DFT results

crystal & symmetry & case & method & remark & result \\
\hline
ScGe$_{2}$SbTe$_{5}$ & P3m1, No. 156 & -1% (0001) biaxial strain & LDA & - & computed band gap 0.4 eV \\
double perovskite Rb$_{2}$NaInF$_{6}$ & - & - & r²SCAN & doubtful & hole effective mass m$_{h}$* harmonically averaged over directions 3.269 m0 \\